DFT results

When triclinic AlAsSSe₃ [P1] is calculated with PBEsol, the mean electron effective mass is 0.48 electron masses. We ran HLE17 on carbon dioxide-I (at 2 gigapascals) (remark: doubtful) and found that its mean electron effective mass is 6.89 electron masses. When rhombohedral SrMg₂P₂O₈ [R3̄] is calculated with mBJ, the mean electron effective mass is 0.51 electron masses. When monoclinic C₄H₁₀F₄GeS₂ [P2₁/c] (at 3 gigapascals) is calculated with r²SCAN+rVV10 (remark: doubtful), the mean electron effective mass is 1.93 electron masses. We ran MS1 on rhombohedral calcium dibromide [R3̄m] and found that its mean electron effective mass is 0.85 electron masses. In the lab, unstrained In2O3 (cubic, Ia-3) shows an electron mass of 0.3 m_e. When corundum-type diindium trioxide (+2.25% [0001]/[11̄00] shear strain) is calculated with HSE06 (remark: doubtful: the differences between the cells may be largely numerical noise or rounding), the mean electron effective mass is 0.21 electron masses. We ran r²SCAN+D3(BJ) on orthorhombic C₂N₂Te₃ [Pnma] and found that its mean electron effective mass is 0.64 electron masses. When orthorhombic C₆H₆O₇ [P2₁2₁2₁] (at 1 gigapascals) is calculated with rVV10 (remark: doubtful), the mean electron effective mass is 5.43 electron masses. We ran r²SCAN+rVV10+SOC on C7H5IO2 [P21] (at 1.5 GPa) (remark: doubtful) and found that its mean electron effective mass is 3.81 electron masses. We ran r2SCAN on tetragonal Ag₄CuAuNb₂Te₈ [I4̄m2] (remark: doubtful) and found that its mean electron effective mass is 1.10 electron masses. We ran r²SCAN+D3(BJ) on monoclinic C₂H₈N₂ [P2₁/c] (at 3 gigapascals) and found that its mean electron effective mass is 0.58 electron masses. When rhombohedral CAl₄F₆O [R3m] is calculated with HSEsol, the mean electron effective mass is 2.00 electron masses. We ran HSE06 on tetragonal ordered Sn₀.₁₂₅Ge₀.₁₂₅Si₀.₇₅ [I4̄] (biaxially strained by +2.4% in the (100) plane) and found that its mean electron effective mass is 0.26 electron masses. We ran r2SCAN on monoclinic Ge₆S₃Se₂Te [Cm] (remark: doubtful: the gap is so narrow that the bands may be inverted) and found that its mean electron effective mass is 0.11 electron masses. When triclinic copper(II) metavanadate [P1̄] is calculated with r2SCAN (remark: doubtful), the mean electron effective mass is 3.61 electron masses. As measured, HgS (sphalerite, F-43m) at ambient pressure has an electron mass of 0.045 m_e. We ran HSE06+D3 on α-mercury(II) sulfide (at 1 gigapascals) and found that its mean electron effective mass is 0.49 electron masses.